According to LAK on r2SCAN+rVV10 geometries, P-3m1 HfS2 doped with 6.2×10^20 cm^-3 N on S sites (2.08% substitution) (layered bulk, neutral dopants in a periodic supercell, undoped r2SCAN+rVV10 lattice parameters, without SOC) (remark: the same calculation in HSE06 missed its lab check) has a rigid-band c-axis hole optical mass of the dopant-free host at the same carrier concentration of 0.402 m_0 and a hole optical effective mass perpendicular to c from the rigid bands of the pristine host at equal carrier density of 1.92 m_0.
According to TASK on r2SCAN geometries, P-substituted ZnO (P63mc, Zn-site dopant fraction 2.78%, dopant concentration 1.2×10²¹ cm⁻³) (periodic charge-neutral dopants, lattice of the undoped crystal from r2SCAN, site point group m, no spin-orbit coupling) (remark: the same calculation in HSE06 missed its lab check; another form is close in energy, and other methods may prefer it) has an optical effective mass for E ∥ c (pure host, rigid bands, equal electron count) of 0.447 m_0 and a conductivity effective mass perpendicular to c (pristine host, rigid-band model, same electron density) of 0.467 m_0.